Computed values

- matlockite (PbFCl): DFT-PBEsol static permittivity 38.9
- La2SnO4 in I4/mmm: DFT-PBE density of states within about 0.2 eV of the Fermi level 0.370 states/eV per atom
- HfTi2Si2 in I4/mmm, No. 139: DFT-PBE density of states within about 0.2 eV of the Fermi level 0.685 states/eV per atom
- Sc2InAlN4 in P2/m, +0.75% uniaxial strain along [001]: MACE-MPA-0 (machine-learned potential) volume 11.1 Å³/atom
- PbTiN2 in R-3m, No. 166: MACE-MPA-0 (machine-learned potential) bulk modulus 133 GPa
- ordered W0.5Mo0.5Al5 in P312, No. 149, +6.75% [11-20]/[1-100] shear strain: AM05+SOC density of states within about 0.4 eV of the Fermi level 0.215 states/eV per atom
- Ga4ScAlN6 in Cm, No. 8: DFT-PBE (remark: doubtful) hole mass (harmonic mean over directions) 0.550 m_e
- In2GaAlS6 in P-6m2, No. 187: PBE+D3 volume 21.2 Å³/atom